Simulation summary

At the r2SCAN meta-GGA level, Zr5Cu2Al (I4/mmm) shows a volume of 19 Å³ per atom.